| crystal | symmetry | method | result |
|---|---|---|---|
| KY2OsO6 | P21/c | r2SCAN meta-GGA | ⟨V_Bader⟩(K) 16.5 Å³; ⟨V_Bader⟩(Y) 13.4 Å³; ⟨V_Bader⟩(Os) 10.9 Å³; ⟨V_Bader⟩(O) 14.2 Å³ |
| Sc2Mg2AgAu2Zn | P-4m2 | r2SCAN meta-GGA | K0 92 GPa |
| TaFe2Pt | I-4m2 | r2SCAN meta-GGA | tantalum site moment -0.47 μB; platinum site moment 0.03 μB |
| CsAuPuSe3 | Cmcm | r2SCAN+rVV10 | ⟨V_Bader⟩(Cs) 36.5 Å³; ⟨V_Bader⟩(Au) 23.8 Å³; ⟨V_Bader⟩(Pu) 19.7 Å³; ⟨V_Bader⟩(Se) 32.4 Å³ |
| TcI3Br | P21/m | r2SCAN+rVV10 | magnetization M 0.0 μ_B/atom |
| Ca3GaN3 | P63/m | r2SCAN meta-GGA | basal-plane hole effective mass 4.0 m₀; hole effective mass along the c axis 0.80 m₀ |
| C4H4CdN10 | Pbcn | HSE06 hybrid DFT | theoretical Eg^dir 1.76 eV; theoretical band-gap energy (incl. SOC) 1.76 eV |
| Sr4N2BrCl | R-3m | r2SCAN shifted to the HSE06 gap | RI at 589 nm (polarization ⊥ c) 2.18; refractive index nc at 589 nm 2.19 |